{"compound": "monoclinic ZrSnSi2CGe3", "space_group": "Cm", "method": "r2SCAN", "mean distance from the Zr site to its first shell of neighbours [Å]": 2.236}
{"compound": "monoclinic PS", "space_group": "C2/c", "system": "at 1 GPa", "method": "DD-RSH-CAM", "theoretical band gap [eV]": 3.29}
{"compound": "rhombohedral SrGaB2S6", "space_group": "R-3", "method": "TM", "density of states within about 0.4 eV of the Fermi level [states/eV per atom]": 0.651}
{"compound": "monoclinic Ca-Pd-Zn-Hg compound Ca4Pd4ZnHg", "space_group": "C2/m", "method": "HSE06", "formation energy [eV per atom]": -0.77}
{"compound": "cubic Mg4P6As12S", "space_group": "I-43m", "method": "r2SCAN", "lowest optical phonon at the zone centre (negative if imaginary) [cm⁻¹]": -49.07}
{"compound": "monoclinic ScGe2SbSe5", "space_group": "Cm", "method": "MS2", "remark": "doubtful: it includes the strain energy of another functional's geometry", "formation energy [eV per atom]": -0.62}
{"compound": "monoclinic Zn4SeS2Te", "space_group": "Cm", "system": "+1.2% uniaxial strain along [100]", "method": "HSE06", "volume [Å³ per atom]": 23.0}
{"compound": "3R β-CuCNS", "system": "+1% uniaxial strain along [11-20]", "method": "r2SCAN", "mean transverse strain [%]": -0.301}
{"compound": "orthorhombic La2ScGe2 (lanthanum scandium germanide)", "space_group": "Immm", "method": "r2SCAN", "density of states within about 0.2 eV of the Fermi level [states/eV per atom]": 0.867, "Drude plasma energy (mean over directions) [eV]": 2.715, "resistivity times mean free path, ρλ (mean over directions) [10⁻¹⁶ Ω m²]": 23.36}
{"compound": "GaB3N4", "space_group": "P-43m", "method": "r2SCAN", "bulk modulus [GPa]": 320}
{"compound": "monoclinic YSAt", "space_group": "P21/m", "system": "on the lattice of BiSAt", "method": "HSE03", "theoretical smallest direct gap [eV]": 3.717}
{"compound": "cubic HfSe (hafnium selenide)", "space_group": "F-43m", "method": "r2SCAN", "formation energy [eV per atom]": -0.46}
{"compound": "orthorhombic Mg-Y-Sc-Ir compound Mg4YSc3Ir2", "space_group": "Amm2", "system": "-2.25% biaxial strain in the (010) plane", "method": "r2SCAN", "lattice constant a [Å]": 4.394, "lattice constant b [Å]": 4.613, "density [g/cm³]": 5.543, "mean distance to the nearest neighbour [Å]": 2.876, "shortest distance from Sc to its first shell of neighbours [Å]": 2.691, "longest distance from Sc to its first shell of neighbours [Å]": 2.849}
{"compound": "orthorhombic Zr-Ga compound Zr3Ga5", "space_group": "Pmmm", "method": "PBEsol", "bulk modulus [GPa]": 111}
{"compound": "KRb3Cl4F4", "space_group": "Amm2", "system": "+3.6% shear strain between [001] and [100]", "method": "MACE-MPA-0 (machine-learned potential)", "remark": "without LO-TO splitting", "highest zone-center phonon [cm⁻¹]": 387}
{"compound": "tetragonal Zn-Ag-Cu compound ZnAgCu", "space_group": "I4mm", "method": "r2SCAN", "resistivity from phonons at 300 K (in the basal plane) [μΩ cm]": 4.378, "resistivity from phonons at 300 K (along c) [μΩ cm]": 5.958, "electron-phonon coupling constant λ": 0.317, "electrons' mean free path at 300 K [nm]": 17.33}